Calculated properties

| Crystal | Symmetry | Case | Method | Remark | Result |
|---|---|---|---|---|---|
| CH3OH(ads) on Rh(111) with an initial acetylacetonate coverage of 1.3 per nm² | - | 1.57 nm² cell, acac: acetylacetonate | rev-vdW-DF2 | - | d_min(O–Rh), adsorbate O to surface Rh 2.23 Å; carbon–hydrogen bond length in the adsorbate 1.10 Å; carbon–oxygen bond length in the adsorbate 1.44 Å; oxygen–hydrogen bond length in the adsorbate 0.99 Å |
| β-gallium oxide | #12 | complex formed by substitutional Hf on the Ga site and an O interstitial, charge -1, on the Ga site with 6 O at 1.94 to 2.07 Å, atom: Ga with 5 O at 1.89 to 1.91 Å, 1.9 Å from the defect | HSE06 ΔSCF on r2SCAN geometries | such values missed their lab check, which had only other elements | Ga 2p BE shift referenced to the same crystallographic site in the pristine host -0.98 eV; Ga 2p binding energy minus its site-averaged value in the defect-free lattice -0.93 eV |
| Ni–N bond cleavage in adsorbed NiN, leaving Ni* and N*, on Ni2Al3(10-11) with Al termination | - | - | harmonic transition-state theory on RPBE//rev-vdW-DF2 | the saddle has no imaginary mode on a rigid slab; the saddle is mainly another motion than the bond's breaking | 200 °C forward rate constant, log10(k/s⁻¹) 12.6; 300 °C forward rate constant, log10(k/s⁻¹) 12.6; 400 °C forward rate constant, log10(k/s⁻¹) 12.6; log10 k_b (s⁻¹ per site, unit coverages) at 300 °C -1.8 |
| initially unpassivated gold (100) surface with iodine adsorbed to an areal density of 11.9 atoms/nm² | - | surface unit cell of 1.34 nm² | r2SCAN+rVV10 | a lower structure may exist; a rebuilt layer, which a real surface needn't reach | ⟨q_Bader⟩, added I, CN_Au = 2 -0.07 e; mean length of the I-Au bonds formed by added I with Au coordination number 2 2.729 Å |
| beta-PbF2 (111) | - | ligand transfer F* + SiHCl(CH3)2 → Cl* + SiHF(CH3)2, which hands Cl to a top Pb atom (originally bonded to 7 F), surface unit cell of 1.35 nm² | RPBE//r2SCAN+rVV10 | r2SCAN+rVV10 missed its lab check on barriers | intrinsic activation energy (relative to the adsorbed reactant) 0.56 eV; saddle-point energy relative to the separated reactants 0.84 eV |
| In–As bond oxidation in In(OH)2(H2O)-AsH2 (InAs cluster model) by aqueous H2O2 | - | 1 M etchant, 2 extra explicit solvent waters, competing path to the lowest found, oxidation in multiple steps | ωB97M-V/SMD//B3LYP-D4 | this method missed its lab check; probably too high, as this functional overestimates saddles with a long O-O bond; the metal has fewer neighbors than in many solids, so may react far more easily than its film; the metal may hold too few waters; ωB97M-V's barriers on metals are below measured ones | ΔG‡(25 °C, largest rise from reactants or any earlier minimum) 125.7 kJ/mol |
| Al(CH3)I2 adsorbed on Al/Cu-terminated η2-CuAl(001) (axes b < c < a) | - | - | detailed balance with unit sticking on RPBE//rev-vdW-DF2 | the same calculation in rev-vdW-DF2 missed its lab check on binding energies | log10 of the thermal desorption rate constant k_des in s⁻¹ at 200 °C 4.6; log10 of the thermal desorption rate constant k_des in s⁻¹ at 300 °C 6.8; log10 of the thermal desorption rate constant k_des in s⁻¹ at 400 °C 8.4 |
| an O vacancy with added NH near the interface of amorphous SiO2 on amorphous InGaZnO4 | - | 1.6 Å into the amorphous SiO2 from interface 1 | HISS | one site in one model; the passivant doesn't stay bonded at the defect; the same calculation in HSE06 missed its lab check | trap energy E_T − E_V for the +2/0 transition, with respect to the a-InGaZnO4 valence band 0.54 eV |
| clean (110) surface of RuO2 | - | etch step CCl4(g) → CCl3 (on 1 Ru) + Cl (on 1 Ru), where the CCl3 is held only through its Cl, with no bond from its C to the surface (CCl4 breaking its C-Cl bond), surface unit cell of 1.18 nm² | r2SCAN+rVV10 | not checked against measurements; a far lower form of the product probably exists; r2SCAN+rVV10's magnetism here may be an artefact | E(product) − E(separated reactants) -0.94 eV |
| corundum (alumina) | - | substitutional Ni on the Al site, charge 0, spin 1/2, about C1 symmetry, nucleus: Ni with 6 O at 1.87 to 2.01 Å, part of the defect and with the most spin | PBEsol on HSE06 geometries | transition-metal guests' couplings missed their lab check; much of the isotropic part may be the PAW potential's error; the orbital term is left out, and may be large | isotropic component of the nickel-61 hyperfine tensor 58.3 MHz |
| first-order saddle point on the gas-phase ligand-exchange pathway from NbHCl4 + SiH4 to NbH2Cl3 + SiH3Cl | - | singlet-state reaction | ωB97X-D3(BJ) | - | imaginary-mode wavenumber (magnitude) 250 1/cm; length of the additional Nb-Si bond between the two reactants 3.14 Å; Mayer bond index of the additional Nb–Si bond joining the two reactants 0.24; Hirshfeld fragment charge (first reactant) 0.03 e |
| surface reaction SiBrN(CH3)2_ads → N(CH3)2_ads + SiBr_ads on Mo5Si3(110), Si termination | - | - | harmonic transition-state theory on rev-vdW-DF2 | this method missed its lab check on barriers | 200 °C forward rate constant, log10(k/s⁻¹) 2.4; 300 °C forward rate constant, log10(k/s⁻¹) 4.0; 400 °C forward rate constant, log10(k/s⁻¹) 5.1; log10 k_b (s⁻¹ per site, unit coverages) at 300 °C 1.9 |
| Si0.5Ge0.5(100)-(2×1), with one F on each dimer atom | - | etch step (*Ge)GeF3 + *Ge-F → *Ge + *Ge + GeF4(g) (GeF4 leaving, with a neighbour's F; once the site has reacted with 2 F2), 1.22 nm² cell | rev-vdW-DF2//r2SCAN+rVV10 | r2SCAN+rVV10 missed its lab check on desorption; one random arrangement of the alloy | energy change of reaction through to fully separated products 1.22 eV; ΔE_des of the gaseous product 0.37 eV |
| indium nitride | - | substitutional Y on the In site, isotropic average, with 1e20 neutral defects per cm³ | r2SCAN + T-matrix and Boltzmann transport | this method missed its lab check | lattice contribution to the thermal conductivity at 200 K 132 W/mK; lattice contribution to the thermal conductivity at 400 K 64.4 W/mK; lattice contribution to the thermal conductivity at 600 K 41.4 W/mK |
| vanadium nitride | #187 | vacancy-mediated Rh diffusion, N-site substitutional–vacancy pair, vacancy also on the N site | r²SCAN | - | Bader charge of Rh in the lowest-energy configuration -0.60 e; local magnetic moment on Rh in the most stable configuration 0 μB; relaxation volume in the lowest-energy state 11.4 Å^3; shortest Rh–V interatomic distance in the most stable configuration 2.22 Å; shortest Rh–N interatomic distance in the most stable configuration 2.28 Å |
| free-standing rutile (P42/mnm) TiO2(110) slab with 6 cation layers | - | 2×1 cell, bare, doped with 1 N for O and 1 F for O per 38 Å² cell, dopants in the second cation layer | r2SCAN+rVV10 | not checked against measurements | mean N–cation coordination number 3; mean N bond distance 1.870 Å; mean Bader charge q_B of nitrogen -1.36 e; mean F–cation coordination number 3; mean F bond distance 2.100 Å; mean Bader charge q_B of fluorine -0.78 e |